{"formula": "Mo(110) with one threefold-site O atom per two top-layer Mo atoms (2×1 periodicity)", "case": "surface Mo atom (bonded to O and 10 Mo, and to N of the adsorbate; 1.0 Å below the adsorbate-free surface's top heavy atom; one of 2 alike) beside intact adsorbed ZrCp(NMe2)3, coverage 0.89 per nm²", "xc": "r2SCAN+rVV10", "remark": "at best metastable, as a reacted form is lower", "Mo–O bond length [Å]": 2.15, "shortest Mo–Mo bond [Å]": 2.56, "maximum bond distance r_max(Mo–Mo) [Å]": 3.30, "molybdenum–nitrogen bond distance to the adsorbate [Å]": 2.39}
{"formula": "α-quartz SiO2(0001) with 9.7 geminal silanols per nm²", "case": "Mo atom (bonded to O and 4 Cl, and to O of the surface) of intact adsorbed MoOCl4, coverage 0.70 per nm²", "xc": "r2SCAN+rVV10", "Mo–O bond length [Å]": 1.65, "min. Mo-Cl bond distance [Å]": 2.29, "largest bonded Mo–Cl distance [Å]": 2.35, "Mo(adsorbate)-O(surface) bond distance [Å]": 2.47, "height along the surface normal, measured from the adsorbate-free slab's topmost heavy atom [Å]": 2.7}